Simulation summary

Calculations on neutral Te on the Bi site (Te_{Bi}) (next to 1 Se and 5 Te) in a sheet of Bi₂Sb₂SeTe₅ (cell size N_atoms = 20) with PBE (remark: doubtful) yield a net spin moment of the cell of 0.049 μB and a largest spin moment on one atom of 0.012 μB.

With GLLB-SC, we obtain for an ultrathin sheet of monoclinic PtS₂Se₂Sn in P2/m (N = 2 layers) a theoretical smallest direct gap of 1.437 eV.

With MACE-MPA-0 (machine-learned potential), we obtain for orthorhombic BGa₃NP₃ in Amm2 a volume of 16 Å³ per atom.

Calculations on tetragonal CoNiSi₄ in P4/mmm with RPBE yield a density of states within about 0.4 eV of the Fermi level of 0.189 states/eV per atom.

Calculations on a neutral Zn vacancy (V_{Zn}) (site 3 of 3) in monoclinic MgO₄Zn₃ in Cm (-2.4% biaxial strain in the (112̄0) plane, 32-atom supercell) with PBEsol yield a mean outward shift of the defect site's first shell of neighbours of 0.132 Å and a largest shift of a host atom of 0.149 Å.

With PBEsol, we obtain for neutral Bi on the Sn site (Bi_{Sn}) in a sheet of BiSbSnTe₄ (cell size N_atoms = 28) (remark: doubtful) a work function of 4.2 eV.

With MACE-MPA-0 (machine-learned potential), we obtain for an Al atom occupying a Si lattice site (Al_{Si}) (6-fold site) in orthorhombic O₈Si₃Sn in Immm (substituted fraction x = 1/12) a substitution energy of -0.7 eV.

With LDA, we obtain for As substituting for Te in rock-salt SrTe in Fm-3m (1 in 16) (remark: doubtful: it includes the strain energy of another functional's geometry) a substitution energy of 2.2 eV.

Calculations on a neutral Pd-on-Pt antisite in PtPdSi in F-43m (24-atom cell, from the pure elements) with PBE yield a defect formation energy of 0.2 eV.

Calculations on GeSi5N8 in I-4 with PBEsol yield a lattice constant a of 6.500 Å and a lattice constant c of 6.546 Å.

With r2SCAN, we obtain for trigonal AsO₆PbSb (112̄0) in P312 (d_slab = 7.8 Å) an ionization potential of 7.6 eV.

Calculations on a Ge atom occupying an Al lattice site (Ge_{Al}) in trigonal AlCHfNb in P3̄m1 (substituted fraction x = 1/8) with PBE yield a lattice constant a of 3.203 Å, a lattice constant c of 14.04 Å, a mean distance from the doped site to its 12 nearest neighbours of 3.054 Å and a change in volume per atom of -0.540 %.